fourth transition state in the aqueous cleavage of the Ge-N bond of GeF3-NH2 (a cluster model of the oxidised surface of a nitride of Ge) by F⁻, 3 further explicit waters, etchant at 1 mol/L, associative path; at this point: Ge-F forms
functional: B3LYP-D4/C-PCM
length of the Ge–N bond to the leaving group: 1.959 angstrom
imaginary frequency magnitude: 119 cm^-1
Ge-F distance (forming bond): 2.753 angstrom
angle between the forming bond and the leaving-group bond: 65 deg